GGA-PBEsol run on anatase IrO2 [I41/amd], (110) surface, 4.1 Å film finished: near-Fermi-level density of states (DOS, window half-width ≈ 0.2 eV) = 0.933 states/eV per atom
PET-OMat-S (machine-learned potential) run on Hf₂GaSi (100) [Pmn2₁, #31], film 7.4 angstroms in thickness finished: surface energy per unit area = 1.9 J/m²
GGA-PBE run on B2 RuAl (110), film 8.5 angstroms in thickness finished: average nearest-neighbor distance = 2.589 Å, film thickness measured between the outermost atomic centers = 6.334 Å, shortest interatomic contact = 2.585 Å
vdW-DF2 run on Cs₂SnBr₂I₄ (101) [I4/mmm, #139], film 6.8 angstroms in thickness finished: VBM depth below vacuum = 5.7 eV
r2SCAN+rVV10 run on Ti₂ReB₂ [P4/mbm, #127], Cr(Re) defect, sublattice concentration 1/6 (remark: doubtful: it includes the strain energy of another functional's geometry) finished: ΔE_sub = 1.2 eV
r2SCAN+D3(BJ) run on Bi₃SbS₆ [Cm, #8] finished: density = 6.059 g/cm3, average nearest-neighbor distance = 2.575 Å, lattice parameter a = 14.47 Å, lattice constant b = 3.877 Å, c lattice constant = 9.229 Å, interaxial angle β in the conventional cell = 94.88 °
PET-OMAD-S (machine-learned potential) run on Ta₂TiVC₄ (010) [C2/m, #12], film 7.7 angstroms in thickness finished: surface energy per unit area = 3.6 J/m²
GGA-PBEsol run on Ga₆P₂AsSb₃ [P3m1, #156] finished: lattice parameter a = 4.115 Å, c lattice constant = 20.17 Å
PET-OMAD-S (machine-learned potential) run on D019 MoRh₃ (0001), film 6.6 angstroms in thickness finished: surface energy per unit area = 2.4 J/m²
DFT-LDA run on CaCl2 [Fm-3m], (110) surface, 9.4 Å film finished: surface energy per unit area = 0.4 J/m²
r2SCAN+D3(BJ) run on Mo₄Te₃S₅ [P1, #1] finished: lattice parameter a = 3.299 Å, lattice constant b = 5.663 Å, c lattice constant = 13.60 Å
DFT-LDA run on Y₂BiO₂ [I4/mmm, #139] (remark: doubtful) finished: near-Fermi-level density of states (DOS, window half-width ≈ 0.2 eV) = 0.119 states/eV per atom
SCAN run on WSe2, sheet finished: computed bandgap energy = 1.7 eV
GGA-PBE run on NbN, (112̄0)-cut slab, thickness ≈ 8 Å, Hf substituted for the outermost Nb finished: average nearest-neighbor distance = 2.135 Å, thickness between the outermost atoms = 6.038 Å, dNN between a substituted site and the rest of the film = 2.060 Å
DFT-LDA run on S [P3₂21, #154] finished: me* = 0.92 mₑ
GGA-PBE run on TiB [Pnma], (001) surface, 4.5 Å film (remark: doubtful: it includes the strain energy of another functional's geometry) finished: surface energy per unit area = 3.0 J/m²
PET-OMAD-S (machine-learned potential) run on YAlGe [Cmcm], (100) surface, 4.1 Å film finished: surface energy per unit area = 1.3 J/m²
r2SCAN+D3(BJ) run on In₄YGaAl₆N₁₂ [P1, #1], Va(N)× defect (site 2 of 12), 24-atom host supercell, chemical potentials taken from the elemental phases finished: ΔEf = 4.3 eV
RPBE run on Ti₂TaAl₃ [Pmmm, #47] finished: near-Fermi-level density of states (DOS, window half-width ≈ 0.2 eV) = 0.628 states/eV per atom
GGA-PBEsol run on InGa₂AlO₆ [R3, #146] finished: computed widest gap in the density of states around EF = 2.624 eV, computed HOMO-LUMO gap = 2.624 eV
HSE06 hybrid DFT run on zinc-blende CdSe (110) [F4̄3m, #216], film 6.6 angstroms in thickness finished: computed bandgap energy = 2.3 eV [experiment: bulk CdSe (sphalerite, F-43m): band gap 1.7 eV (300 K, direct)]
HSE06@PBE run on Ga₂AlAs₂Sb (100) [Pmn2₁, #31], film 4.1 angstroms in thickness finished: VBM depth below vacuum = 5.6 eV
HSE06@PBE run on calcite-type GaBO₃ [R3̄c, #167], N(O) defect, 4.17% N substitution (remark: doubtful) finished: computed widest gap in the density of states around EF = 3.510 eV
r2SCAN meta-GGA run on anti-ThCr2Si2-type La₂BiO₂ (101), film 7.7 angstroms in thickness finished: work function φ = 2.1 eV